the gas-phase reaction [Al(NCO)3]2 → 2 Al(NCO)3 was studied in a collision-limit estimate on ωB97M(2)//PBE0-D3(BJ) (remark: not checked against measurements), where its common logarithm of an upper bound on the high-pressure-limit rate constant in s⁻¹ at 200 °C equals -1.7, its common logarithm of an upper bound on the high-pressure-limit rate constant in s⁻¹ at 300 °C equals 2.0 and its common logarithm of an upper bound on the high-pressure-limit rate constant in s⁻¹ at 400 °C equals 4.6.
Within a collision-limit estimate on PBE0-D3(BJ), the gas-phase reaction Ga(iPr-fmd)3 → Ga(iPr-fmd)2 + iPr-fmd (iPr-fmd: N,N'-diisopropylformamidinato) (remark: not checked against measurements) is found to have a common logarithm of an upper bound on the high-pressure-limit rate constant in s⁻¹ at 200 °C of -15.9, a common logarithm of an upper bound on the high-pressure-limit rate constant in s⁻¹ at 300 °C of -9.2 and a common logarithm of an upper bound on the high-pressure-limit rate constant in s⁻¹ at 400 °C of -4.5.
the gas-phase reaction Co(CF3)(CO)4 → Co(CO)4 + CF3 was studied in a collision-limit estimate on ωB97M-V//PBE0-D3(BJ) (remark: not checked against measurements), where its common logarithm of an upper bound on the high-pressure-limit rate constant in s⁻¹ at 200 °C equals -3.2, its common logarithm of an upper bound on the high-pressure-limit rate constant in s⁻¹ at 300 °C equals 0.9 and its common logarithm of an upper bound on the high-pressure-limit rate constant in s⁻¹ at 400 °C equals 3.7.
the gas-phase reaction Zn(CF3)2 → Zn(CF3) + CF3 was studied in a collision-limit estimate on r2SCAN-D4//PBE0-D3(BJ) (remark: not checked against measurements), where its common logarithm of an upper bound on the high-pressure-limit rate constant in s⁻¹ at 200 °C equals -10.7, its common logarithm of an upper bound on the high-pressure-limit rate constant in s⁻¹ at 300 °C equals -5.5 and its common logarithm of an upper bound on the high-pressure-limit rate constant in s⁻¹ at 400 °C equals -1.8.